Calculated properties

ωB97M-V/SMD//B3LYP-D4 predicts that the first reaction intermediate formed when HBr breaks the Ga-As bond of Ga(OH)2(H2O)-AsH2 (a model cluster for GaAs) in water (3 further explicit waters, etchant at 1 mol/L, its parts already together, a path on which the metal first binds the new group; at this point: with the bond whole and a new group other than water on the metal) has a Ga-As Wiberg bond order (bond to the leaving group) of 0.97, an intrinsic atomic orbital charge on the central Ga of 0.85 e, an intrinsic atomic orbital charge on the leaving As of -0.10 e and a Ga-Br Wiberg bond order (new bond) of 0.84.
ωB97M-V/SMD//B3LYP-D4 predicts that the first transition state in the aqueous cleavage of the Ga-As bond of Ga(OH)2(H2O)-AsH2 (a cluster model of GaAs) by acid hydrolysis with H3O⁺ (2 further explicit waters, etchant at 1 mol/L, hydrolysis; at this point: 3 H transfers) has a Ga-As Wiberg bond order (bond to the leaving group) of 0.83, an intrinsic atomic orbital charge on the central Ga of 1.17 e and an intrinsic atomic orbital charge on the leaving As of 0.14 e.
ωB97M-V/SMD//B3LYP-D4 gives the intermediate species in Ga–As bond rupture via HCl attack on Ga(OH)2(H2O)-AsH2 (a molecular model of GaAs) in aqueous medium (3 further explicit waters, etchant at 1 mol/L, its parts already together, direct path with no adduct; at this point: with the bond whole and no new group other than water on the metal) a Ga-As Wiberg bond order (bond to the leaving group) of 0.72, an intrinsic atomic orbital charge on the central Ga of 1.19 e and an intrinsic atomic orbital charge on the leaving As of 0.42 e.
ωB97M-V/SMD//B3LYP-D4 gives the second transition state in the aqueous cleavage of the Ga-As bond of Ga(OH)2(H2O)-AsH2 (a cluster model of GaAs) by acid hydrolysis with H3O⁺ (3 further explicit waters, etchant at 1 mol/L, hydrolysis; at this point: Ga-As breaks) a Ga-As Wiberg bond order (bond to the leaving group) of 0.17, an intrinsic atomic orbital charge on the central Ga of 1.37 e and an intrinsic atomic orbital charge on the leaving As of 0.17 e.
ωB97M-V/SMD//B3LYP-D4 gives the first intermediate in the aqueous oxidation of the Ga-As bond of Ga(OH)2(H2O)-AsH2 (a cluster model of GaAs) by H2O2 (3 further explicit waters, etchant at 1 mol/L, multistep oxidation; at this point: with the bond whole and no new group other than water on the metal after the oxidant has split) a Ga-As Wiberg bond order (bond to the leaving group) of 0.72, an intrinsic atomic orbital charge on the central Ga of 1.17 e and an intrinsic atomic orbital charge on the leaving As of 0.86 e.
ωB97M-V/SMD//B3LYP-D4 predicts that INT2 for Ga–As cleavage by HF in the GaAs cluster model Ga(OH)2(H2O)-AsH2 in aqueous solution (3 further explicit waters, etchant at 1 mol/L, a path on which the metal first binds the new group; at this point: with the bond whole and a new group other than water on the metal) has a Ga-As Wiberg bond order (bond to the leaving group) of 0.47, an intrinsic atomic orbital charge on the central Ga of 1.25 e, an intrinsic atomic orbital charge on the leaving As of 0.31 e and a Ga-F Wiberg bond order (new bond) of 0.55.
ωB97M-V/SMD//B3LYP-D4 predicts that the intermediate in the aqueous oxidation of the Ga-As bond of Ga(OH)2(H2O)-AsH2 (a cluster model of GaAs) by H2O2 (no further explicit waters, etchant at 1 mol/L, multistep oxidation; at this point: with the bond whole and a new group other than water on the metal) has a Ga-As Wiberg bond order (bond to the leaving group) of 0.98, an intrinsic atomic orbital charge on the central Ga of 1.05 e and an intrinsic atomic orbital charge on the leaving As of -0.11 e.